compound, space group, system, theory, remark, electron effective mass [m_e], expt.
Ar, "Fm-3m, cubic", at a pressure of 4.5 GPa, DFT (LDA), -, 0.47, "Ar (solid, Fm-3m) at ambient pressure: electron mass = 0.5 m_e (from Wannier series of Xe impurity, impurity exciton spectra)"
C2H6Hg2O6Te2, "C2/c, monoclinic", at a pressure of 6 GPa, r2SCAN+D4, -, 0.66, -
Hf6N6TeS2, "P-31m, trigonal", -, DFT (LDA), -, 0.43, -
MnSeSN3Cl2, P-1, -, rev-vdW-DF2, doubtful, 3.22, -